First-principles data

crystal, symmetry, system, theory, remark, result, measured
rock-salt calcium monotelluride, -, -, RPBE, -, ΔE_f -1.6 eV atom⁻¹, formation enthalpy -63 kcal/mol
La₂K₂SiC₃O₁₂, Pm, -, DFT (PBEsol), doubtful, directionally averaged hole effective mass (harmonic mean) 2.401 m0, -
calcium tungsten oxide (CaW₆O₁₈), P6/mmm, -, DFT (PBEsol), -, ΔE_f -2.3 eV atom⁻¹, -
zirconium niobium nitride (ZrNbN₂), P6̄m2, biaxially strained by -3% in the (0001) plane, DFT (PBE), -, density of states within about 0.2 eV of the Fermi energy 0.319 states/eV per atom; ⟨v_F⟩ 4.466 10⁵ m/s; E(ε) − E(0) 41.28 meV/atom; average of the two in-plane principal stresses (tension taken as positive) -20.49 GPa, -